Simulation summary

At the r²SCAN+rVV10 level, Er-doped monoclinic Hf0.5Zr0.5O2 (P21/c) with Er on 6.25% of cation sites and charge-compensating vacancies on 1.56% of O sites (lattice-matched to the polar phase's (001) plane under -2% biaxial strain, own minimum-energy orientation, cation disorder from a single Hf15Zr15Er2O63 SQS) shows a Bader charge of Er (average) of 2.19 e.